Simulation summary

1. Be2Ge2As3P (C2), (31-1) surface: r²SCAN (remark: may be polar) surface energy per unit area 1.07 J/m2